Calculated properties

1. PbZnSeTe [R3m]: MACE-MPA-0 (machine-learned potential) formation energy from the elements -0.4 eV/atom
2. CsPbF3 [#140]: SevenNet-0 (machine-learned potential) formation energy from the elements -2.5 eV/atom
3. La2YScO6 [#156]: MACE-MPA-0+D3(BJ) (machine-learned potential) formation energy from the elements -3.6 eV/atom
4. CuGaTi2O6 [#123]: MACE-MPA-0 (machine-learned potential) formation energy from the elements -1.9 eV/atom
5. InNbC2 [P3m1], P3m1 order with 38% unlike pairs: PBE (remark: doubtful: it includes the strain energy of another functional's geometry) formation energy from the elements 0.6 eV/atom
6. MoIrGe [P4/nmm]: PBEsol formation energy from the elements -0.1 eV/atom
7. MgPbSSe [P3m1]: WC formation energy from the elements -0.8 eV/atom
8. GeSb2SeTe3 [#44]: PBEsol formation energy from the elements 0.0 eV/atom
9. LaAlO3 [#156]: PBEsol formation energy from the elements -2.8 eV/atom; vs lab value: LaAlO3 (perovskite, R-3c): formation enthalpy = -1801.6 kJ/mol (298 K)
10. Ir3Ni3Cd8 [#12]: PBE formation energy from the elements 0.1 eV/atom
11. WMoN2 [#164]: PET-OMAD-S (machine-learned potential) formation energy from the elements -0.5 eV/atom
12. Cu2SSe [#156]: r2SCAN (remark: doubtful: it includes the strain energy of another functional's geometry) formation energy from the elements -0.2 eV/atom
13. W2V2SeTe7 [Pm]: optB88-vdW formation energy from the elements -0.2 eV/atom
14. HgSnBi2 [#160]: PET-OMat-S (machine-learned potential) formation energy from the elements 0.2 eV/atom
15. HfZrN2 [#5]: SevenNet-0 (machine-learned potential) formation energy from the elements -1.8 eV/atom
16. Pt3Zn3Ga2 [#25]: PBEsol formation energy from the elements -0.4 eV/atom
17. In5Al2As5Sb2 [R3m]: PBEsol formation energy from the elements -0.2 eV/atom
18. Ti2Nb3ZrN6 [#156]: SevenNet-l3i5 (machine-learned potential) formation energy from the elements -1.3 eV/atom
19. Fe5Ga3Al2 [#12]: PBE formation energy from the elements -0.1 eV/atom
20. SnMgO2 [#99]: rev-vdW-DF2 formation energy from the elements -1.9 eV/atom
21. SrPt2As2 [P4/nmm]: SCAN (remark: doubtful: it includes the strain energy of another functional's geometry) formation energy from the elements -0.9 eV/atom
22. WSeTe [#186]: PET-OMAD-S (machine-learned potential) (remark: doubtful: it includes the strain energy of another functional's geometry) formation energy from the elements -0.3 eV/atom
23. ScInO3 [#9]: PBEsol formation energy from the elements -2.6 eV/atom
24. TaSiC2 [P3m1]: PBEsol formation energy from the elements 0.1 eV/atom